Calculated properties

| compound | case | functional | remark | result |
|---|---|---|---|---|
| (0001)-oriented wurtzite Al0.67Sc0.33N between shorted (110)-oriented tungsten electrodes | 8 cation planes thick, ordered alloy with zigzag chains of the rarer cation, bcc W strained to fit the film, abrupt single-domain model, with 1 N added for each outermost cation at its top interface, at the bottom electrode | PBEsol on r2SCAN+rVV10 geometries | the same calculation in r2SCAN+rVV10 missed its lab check; an electrode reconstructed; includes any change in the interface's bonding | change in the electron barrier on polarization switching (pointing away from the electrode minus toward it) -0.26 eV |
| (101) surface of α-cristobalite SiO2 with 4.9 Q³ silanols per nm² | reaction O-AlBr2* + NH3 → O-AlBr(NH2)* + HBr (co-reactant's ligand exchange; following O-H* + AlBr3 → O-AlBr2* + HBr; the grafted Al is bonded to one O and one OH of the surface), cell area 1.63 nm² | HSE06-D3(BJ)//r2SCAN+rVV10 | r2SCAN+rVV10 missed its lab check on barriers; a lower path may exist; the saddle covers only part of the step; the saddle may be that of another motion | activation barrier (from the adsorbed state) 2.08 eV; transition-state energy (relative to the separated reactants) 0.83 eV |